{"formula": "cubic Y2O3", "sg": "Ia-3", "case": "Fe on Y's site, charge -1, spin 2, on the Y site with 6 O at a mean 2.28 Å, about Ci symmetry", "xc": "DD-PBE0 on HSE06 geometries", "net spin magnetization summed over all Fe sites [electrons]": 3.77, "net spin magnetization summed over all O sites [electrons]": 0.22, "net spin magnetization summed over all Y sites [electrons]": 0.01}
{"formula": "monoclinic HfO2", "sg": "P21/c", "case": "N on O's site next to N on O's site, on the O site with 3 Hf neighbours at a mean 2.08 Å and the O site with 3 Hf neighbours at a mean 2.08 Å, net spin 1 μB at charge +3 and 2 μB at charge +2, in a metastable form at charge +2", "xc": "HISS", "remark": "it has rearranged away from the named sites; such barriers missed their lab check, and real ones can be far lower", "classical electron capture barrier at charge +3 from the configuration coordinate diagram [eV]": 1.47, "electron capture barrier from Marcus theory (initial charge state +3) [eV]": 0.72}
{"formula": "reaction Rh(acac)(cod)* → Rh(cyclo[CCH2CH2CHCHCH2CH2CH])(acac)* + H* on Rh(211) precovered with 11.2 B per nm²", "case": "1.78 nm² cell, acac: acetylacetonate, cod: 1,5-cyclooctadiene", "xc": "rev-vdW-DF2", "remark": "this method missed its lab check on clean surfaces' barriers; the surface itself rearranges", "Ea from the adsorbed reactant [eV]": 0.53}
{"formula": "amorphous gallium zinc oxide with an atomic Ga:Zn ratio of 1:2", "case": "Ga atom (bonded to 4 O; 3.34 Å from the defect) at interstitial H (charge +1; as a hydroxyl; nearest metals Zn at 2.4 Å, Zn at 2.5 Å, Zn at 2.6 Å, Zn at 3.2 Å and Zn at 3.2 Å)", "xc": "LAK on r2SCAN geometries", "remark": "such values missed their lab check; a learned potential made the glass", "⁷¹Ga quadrupolar coupling constant C_Q [MHz]": 19.4}
{"formula": "Ti2CN", "sg": "I41/amd", "case": "Zn migration by the vacancy mechanism, an ordered alloy, on Ti's site, paired with a vacancy of Ti", "xc": "PBEsol on r2SCAN geometries", "remark": "not checked against measurements; activation energies built on it missed their lab check", "3D migration barrier [eV]": 3.96, "highest transition-state energy among the impurity hops, referenced to the ground-state impurity–vacancy complex [eV]": 1.05}
{"formula": "amorphous InGaZnO4 with 6.9 OH per nm²", "case": "band of the Al-O stretch of OH bonded to Al and In (one mode per cell) at the reacting site before the step O-H* + O-AlCl2* → (O)2AlCl* + HCl (earlier: AlCl3 monomer binds at O-H and loses Cl as HCl), 1.2 nm² cell", "xc": "r2SCAN+rVV10", "remark": "one small patch, and a learned potential made the glass; other bonds also changed, which the equation doesn't show", "mean bond distance of the stretching bonds [Å]": 1.786, "Cartesian interatomic force constant along the bond [eV/Å²]": 13.2}
{"formula": "a free-standing (-111) film of 6 cation layers cut from monoclinic (P21/c) HfO2", "case": "bare, doped with 2 Nd for Hf and 1 O vacancy per 44 Å² cell, dopants in the second cation layer", "xc": "PBEsol on r2SCAN+rVV10 geometries", "remark": "not checked against measurements; includes a move of the O vacancy to the surface", "solution energy of Nd taking up hexagonal Nd2O3 and giving off monoclinic HfO2 [eV per Nd]": 0.459, "dopant-induced shift in the vacuum-level step ΔE_vac (dopant side minus far side) [eV]": -0.12}
{"formula": "the reaction Co(CH2CHCH2)(CO)3* → Co(CH2CHCH2)(CO)2* + CO* on Co/Si-terminated CoSi(100) precovered with 2.6 CH2CHCH2 per nm²", "case": "1.56 nm² cell", "xc": "harmonic transition-state theory on optB88-vdW//rev-vdW-DF2", "remark": "the same calculation in rev-vdW-DF2 missed its lab check on clean surfaces' barriers; the barrier may be too high, as the path starts above the reactants' lowest state; any barrier to entering the layer is left out; may be too fast, as any rise to the separated fragments isn't counted", "log10 of the reactive sticking probability at 300 °C, assuming no blocking by the layer": -1.3}
{"formula": "gas-phase dissociation SiCl3(OiPr) → SiCl3 + OiPr", "xc": "CCSD(T)//ωB97X-D3(BJ)", "remark": "not checked against measurements", "BDE(0 K) [eV]": 5.24}
{"formula": "rhombohedral AlLaO3", "case": "N–F complex (N_O–F_O), charge state 0", "xc": "DFT-r2SCAN", "remark": "such values missed their lab check, which had only other elements", "initial-state La 3d core-level binding energy shift relative to the pristine crystal for an atom 3.5 Å from the defect center (higher value of 2 inequivalent site types at that distance) [eV]": -0.15, "initial-state La 3d core-level binding energy shift relative to the pristine crystal for an atom 3.6 Å from the defect center [eV]": 0.02}
{"formula": "amorphous In-Ga-Zn oxide (In:Ga:Zn = 2:3:1)", "case": "O atom (neighbours Ga at 1.87 Å (which has 4 O), Zn at 1.89 Å (4 O), In at 2.15 Å (6 O), In at 2.20 Å (6 O); 3.97 Å from the defect) at an O vacancy (charge 0; the missing O was bonded to 1 In and 2 Ga; nearest metals In at 1.3 Å, Ga at 1.8 Å, Ga at 2.4 Å, In at 3.3 Å and Zn at 3.5 Å), 1 eV broadening, energy scale calibrated to ZnO's measured peak", "xc": "r2SCAN with half a core hole", "remark": "such values missed their lab check; a learned potential made the glass", "onset energy of the oxygen K-edge NEXAFS spectrum at the 0.25 Mb level [eV]": 532.68, "O K-edge XAS centroid (528–548 eV) [eV]": 539.31, "O K-edge XAS peak position (1st of 2 peaks) [eV]": 536.6, "O K-edge XAS peak position (peak 2 of 2) [eV]": 539.5}
{"formula": "diamond cubic Si", "sg": "Fd-3m", "case": "Au on Si's site next to S on Si's site, charge +1, spin 1, about C3v symmetry, nucleus: Si with 4 Si at 2.35 to 2.36 Å, 5.9 Å from the atom with the most spin, mean of 3 alike", "xc": "DFT-HSE06", "remark": "the ground state is unsure; the isotropic part lacks core polarization", "isotropic ²⁹Si hyperfine parameter A_iso [MHz]": -5.78, "²⁹Si anisotropic HFCC A_aniso (A∥ = A_iso + 2A_aniso) [MHz]": -1.38}
{"formula": "individual Zn atom on a free-standing 1H-WSe2 monolayer in which O occupies one Se site of the upper Se plane", "xc": "HSE06+rVV10 on r2SCAN+rVV10 geometries", "remark": "not checked against measurements", "top-to-bottom penetration barrier (Eb) from the as-landed adsorbed state [eV]": 4.12, "activation energy for passing through the sheet from below, starting from the landing site [eV]": 3.95}
{"formula": "threefold-coordinated Si with two O and one Si neighbours and an unpaired dangling bond, near the SiO2/Si(110) interface", "case": "1.4 Å into the amorphous SiO2 from interface 1, total charge 0, reaction: Si-H + HCl → Si-Cl + H2", "xc": "r2SCAN+rVV10", "remark": "one path at one site in one model; not checked against measurements", "activation barrier in the forward direction [eV]": 1.27}
{"formula": "clean InP(110) slab", "case": "N atom (bonded to 3 H, and to In of the surface) of intact adsorbed NH3, coverage = 0.68/nm2", "xc": "HSE06 ΔSCF on r2SCAN+rVV10 geometries", "remark": "not checked against measurements", "ΔEB(N 1s) relative to N bound to 3 H in NH3(g) [eV]": -0.38}
{"formula": "monoclinic ZrO2", "sg": "P21/c, #14", "case": "Tc replacing Zr, μ_tot(q = +1) = 2 μB, μ_tot(q = 0) = 3 μB", "xc": "DFT-HSE06", "remark": "such energies were too low in their lab check", "vertical transition energy for radiative electron capture, initial charge state +1 [eV]": 1.77, "vertical absorption energy for exciting an electron from the defect at charge 0 to the conduction band [eV]": 4.64}
{"formula": "O interstitial near the amorphous HfO2/amorphous In2O3 interface", "case": "at a depth of 5.0 Å in amorphous In2O3 from interface 2, bonded to 2 In + 1 O for q = +2 and to 3 In for q = -2", "xc": "DFT-HSE06", "remark": "one site in one model; one charge is only metastable; the glass itself may hold the carrier; includes a wider rearrangement of the stack; the defect moves or rebonds away from this site; not converged with the cell's size; this method missed its lab check; includes rebonding", "ΔQ (0/-1) [amu^½ Å]": 13.7}
{"formula": "the reaction Ti(CH3CH(CH3)O)* → Ti(CH3CH(CH2)O)* + H* on Si/Ti-terminated Ti5Si3(0001)", "xc": "r2SCAN+rVV10//rev-vdW-DF2", "remark": "the same calculation in rev-vdW-DF2 missed its lab check; run without spin, with rev-vdW-DF2's change with spin added; the program warned about an electronic state", "Ea from the adsorbed reactant [eV]": 0.63}
{"formula": "beta-Si3N4", "case": "vacancy–P complex (V_N–P_Si), N site surrounded by 3 Si atoms averaging 1.74 Å away, m_tot(q = 0) = 0 μB, m_tot(q = -1) = 1 μB", "xc": "DD-r2SCAN", "remark": "one charge is never the lowest (negative U); such values missed their lab check", "vertical transition energy for radiative electron capture, initial charge state 0 [eV]": 1.05, "vertical absorption energy for exciting an electron from the defect at charge -1 to the conduction band [eV]": 3.26, "vertical emission energy for radiative capture of a hole by the defect in charge state -1 [eV]": 3.69, "vertical optical ionization energy, hole to the valence band, initial charge state 0 [eV]": 5.90}
{"formula": "hafnon (HfSiO4)", "case": "Y–P complex (Y_Hf–P_Si), charge -1, spin 1/2, about C1 symmetry, nucleus: Y with 8 O at 2.22 to 2.41 Å, part of the defect, 3.79 Å from the atom with the most spin", "xc": "DFT-HSE06", "remark": "this charge is never the stable one; the isotropic part lacks core polarization", "isotropic part of the ⁸⁹Y hyperfine tensor [MHz]": -1.01, "anisotropic ⁸⁹Y hyperfine parameter b (A∥ = a + 2b) [MHz]": -0.10}
{"formula": "subsurface interstitial H under the Si-terminated C49-TiSi2(021) surface", "case": "axes a < c < b, the most weakly bound atom of an adsorbed layer of 9.8 H atoms/nm² (8 per cell), with the others left on the surface, most stable site up to 2.37 Å deep", "xc": "rev-vdW-DF2", "remark": "this method missed its lab check on pure metals; the real surface would probably be partly covered by its own adatoms; metastable, as a structure with another adatom moved lies lower", "E − E(H on surface) [eV]": 1.02}
{"formula": "the reaction Zr(CH3O)(MeCp)2(CH2)* → Zr(CH3O)(MeCp)2* + CH2* on Al-terminated D023-ZrAl3(110)", "xc": "RPBE//rev-vdW-DF2", "remark": "no saddle, and the path may rise further", "energy barrier of the proposed pathway from the adsorbed reactant [eV]": 1.00}
{"formula": "a (110) superlattice of rock-salt MgO and ZnO", "case": "2 and 1 cation planes in turn, stress-free, space group Immm", "xc": "DFT-PBEsol", "remark": "not checked against measurements", "ω_min of the optical phonons at Γ (24-atom cell, nonanalytic term excluded) [cm-1]": 111, "maximum zone-center optical frequency ω_max for the 24-atom cell excluding LO-TO splitting [cm-1]": 624}
{"formula": "rutile GeO2", "sg": "P42/mnm", "case": "Ru on Ge's site, charge 0, spin 1, about D2h symmetry, nucleus: Ge with 6 O at 1.86 to 1.92 Å, 2.91 Å from the atom with the most spin, mean of 2 alike", "xc": "DFT-HSE06", "⁷³Ge quadrupolar coupling constant [MHz]": -23.3, "EFG asymmetry parameter η": 0.80, "spin density integrated over the atom's Voronoi cell [electrons]": -0.002, "s-projected spin magnetization within the atom's PAW sphere [electrons]": -0.002, "p-orbital spin population in the atom's PAW sphere [electrons]": -0.001}